Formula	Symmetry	System	Method	Remark	Result
rearranged form of amorphous SiO2 with F	-	one impact of a neutral 25 eV Kr atom, incident along the normal, aimed at a point 0.1 Å from the highest Si atom, on a line that passes 0.89 Å from F 0.8 Å above the top and 0.10 Å from Si 0.4 Å below the top, slab at 0 K, depths below the host's highest atom, negative above it	r2SCAN molecular dynamics	one trajectory, not a mean; a learned potential made the glass	depth coordinate of the projectile at time 1.3 fs -4.10 Å; depth coordinate of the projectile at time 9.8 fs -3.45 Å; depth coordinate of the projectile at time 18.5 fs -2.80 Å; depth coordinate of the projectile at time 27.7 fs -2.16 Å; depth coordinate of the projectile at time 39.6 fs -1.50 Å; depth coordinate of the projectile at time 50.5 fs -1.05 Å
fluorine-terminated m-HfO<sub>2</sub>(001) with a bridging F density of 7.6 nm⁻²	-	surface Hf atom (bonded to 5 O and 2 F, and to F of the adsorbate; 1.5 Å below the adsorbate-free surface's top heavy atom) beside intact adsorbed MoF6, 0.95 nm⁻² coverage	HSE06 ΔSCF on r2SCAN+rVV10 geometries	its lab check passed, but had no case like this; one of several forms of this termination; the surface is metastable, as it has a lower form; partly dissociated, with a bond stretched by over 18%; at best metastable, as a reacted form is lower; less sure for a transition metal in a compound	E<sub>B</sub>(Hf 4f7/2) − E<sub>B</sub>(substrate Hf 4f7/2) 0.74 eV
tetragonal ordered Mg<sub>0.5</sub>Zn<sub>0.5</sub>Se	#115	Cu incorporated on the Zn sublattice, alloy with ordered site occupancies	DFT-HSE06	this method missed its lab check on levels	zero-phonon line energy E<sub>ZPL</sub> for capture of an electron by the defect with charge 0 1.93 eV; Franck–Condon relaxation energy on electron trapping by the 0 charge state 0.26 eV; mean phonon energy of the q → q − 1 electron-capture transition with q = 0 31 meV; lower bound on the HR factor for electron capture at charge 0 8.3; classical barrier for electron capture by multiphonon emission at a center of charge 0 2.70 eV; PL peak position for radiative electron capture by the 0 charge state 1.67 eV
amorphous In-Ga-Zn oxide (In:Ga:Zn = 3:1:2)	-	Ga atom (bonded to 4 O; 3.47 Å from the defect) at an O vacancy (charge 0; the missing O was bonded to 4 In; nearest metals In at 2.0 Å, In at 2.1 Å, In at 2.2 Å, In at 2.6 Å and Ga at 3.5 Å)	DFT-r2SCAN	such values missed their lab check; a learned potential made the glass; includes a lasting rearrangement of the glass	⁷¹Ga quadrupole coupling C_Q (eQV_zz/h) 16.3 MHz; asymmetry parameter η of the electric field gradient tensor 0.68
gaseous BCl3(py)	-	name: trichloro(pyridine)boron	binary-encounter-Bethe (BEB) theory on G0W0 levels//ωB97X-D3(BJ)	not checked against measurements	electron impact energy at maximum σ<sub>ion</sub> 71 eV
gas-phase ligand-exchange reaction MoO<sub>2</sub>Cl<sub>2</sub> + BBr<sub>3</sub> → MoO<sub>2</sub>BrCl + BBr<sub>2</sub>Cl	-	-	ωB97X-D3(BJ)	-	length of the first reactant's molybdenum–chlorine bond undergoing reaction 2.24 Å; Mayer bond order in reactant 1 of the Mo–Cl bond involved in the reaction 1.00; Hirshfeld charge of Mo in the first reactant 0.89 e; bond distance d(B–Br) (reactant 2, reacting bond) 1.89 Å; Mayer bond order of the reacting B-Br bond in the second reactant 1.38; Hirshfeld atomic charge q(B) in the second reactant 0.09 e
amorphous SiOₓ with x = 1.5 (modelled as Si44O66)	-	reaction Si-Si + H2 → Si-H + H-Si of one molecule with one Si-Si bond, at one 2.41 Å bond picked as typical, with the attacked Si bonded to 4 Si, and the leaving Si to 2 O and 2 Si at angles of 102°, 110° and 118° to the bond	r2SCAN+rVV10	this method missed its lab check on reaction energies; the glass is a bond-switching model	Gibbs free energy of reaction at 25 °C with each gas at 1 bar 1.09 eV; Gibbs free energy of reaction at 400 °C with each gas at 1 bar 1.58 eV; Gibbs free energy of reaction at 900 °C with each gas at 1 bar 2.24 eV
H-terminated Si(110) (one H per surface Si atom)	-	etch step (*Si)Si(OH)3 + H2O(g) → *SiH + Si(OH)4(g) (H2O breaking the last Si-Si back bond; once the site has reacted with 2 H2O), simulation cell of 1.25 nm²	RPBE//r2SCAN+rVV10	not checked against measurements; may include the relief of strain in an etched pit	ΣE(isolated products) − ΣE(isolated reactants) -3.36 eV; reaction energy from separated reactants to adsorbed products -3.14 eV; desorption energy of the gas-phase product -0.22 eV
hydroxylated monoclinic ZrO2(-111), with 4.5 bridging OH per nm²	-	Al atom (bonded to O and 2 C, and to O of the surface) of intact adsorbed AlMe2(OiPr), coverage 0.75 per nm²	HSE06 ΔSCF on r2SCAN+rVV10 geometries	its lab check passed, but had no case like this; its calibration, in a metal, may not carry over; a bond of the surface opens	Al 2p3/2 BE (vs. E<sub>vac</sub> of the adsorbate-free surface, one-point calibration to experiment) 77.80 eV
amorphous oxide with a metal composition of In:Ga:Zn = 1:4:1	-	O atom (bonded to 1 In and 2 Ga; 3.91 Å from the defect) at interstitial H (charge -1; as H on metal; nearest metals Ga at 1.7 Å, Ga at 1.8 Å, Ga at 2.7 Å, Ga at 2.9 Å and Zn at 3.2 Å)	DFT-r2SCAN	such values missed their lab check; a learned potential made the glass; usually not the lowest form at this charge	electric quadrupole coupling constant C_Q of the O-17 nucleus 4.53 MHz; asymmetry parameter η of the electric field gradient tensor 0.16
MoCl<sub>5</sub> on a single free h-BN sheet	-	adsorbed as the whole molecule, 0.74 per square nanometre	RPBE-D3//r2SCAN+rVV10	not checked against measurements	adsorption energy (negative if bound) -0.47 eV
bare (110) face of GaP	-	reaction PH2C(CH3)3(g) → PHC(CH3)3* + H* (dissociative adsorption; PHC(CH3)3 goes to the Ga atom and H to the P atom) at two bonded surface atoms (bare Ga and bare P), in-plane supercell area of 1.25 nm²	r2SCAN+rVV10	-	zero-point correction to the barrier height measured from the adsorbed reactants -0.12 eV; ZPE correction to the TS energy (relative to separated reactants) -0.09 eV; zero-point vibrational energy (ZPVE) correction to the adsorption energy prior to reaction 0.03 eV; zero-point energy correction to ΔE<sub>rxn</sub> (separated reactants → product) 0.00 eV